Computed values

Within LAK + Landauer transport, Al at the (10-11)[1-210] symmetric tilt grain boundary in hcp Ru (substituting for Ru, 2.53 solute atoms per nm²) (remark: the same calculation in r2SCAN missed its lab check on pure metals' clean boundaries; may not be converged) is found to have a specific resistance added to the clean boundary's of 0.28 fΩ m², a specific resistance of 0.568 fΩ m², a mean electron reflection probability of 48.1 % and a Landauer conductance per area of 0.8456 ×10¹⁵ S/m². Al segregated at the fcc Cu Σ5 (210)[001] symmetric tilt GB (Cu-site substitution, solute areal density 7.0 nm⁻²) was studied in r²SCAN + Landauer transport (remark: this method missed its lab check on pure metals' clean boundaries; may not be converged), where its specific resistance added to the clean boundary's equals 0.064 fΩ m², its specific resistance equals 0.205 fΩ m², its mean electron reflection probability equals 19.2 % and its Landauer conductance per area equals 0.9348 ×10¹⁵ S/m². W at the Σ3 (111)[11̄0] STGB in bcc Mo (Mo-site substitution, solute areal density 2.91 nm⁻²) was studied in r²SCAN + Landauer transport (remark: this method missed its lab check on pure metals' clean boundaries; the solute hardly binds there; the solute's site lies off the boundary plane; may not be converged), where its specific resistance added to the clean boundary's equals 0.011 fΩ m², its specific resistance equals 0.797 fΩ m², its mean electron reflection probability equals 49.1 % and its Landauer conductance per area equals 0.6159 ×10¹⁵ S/m².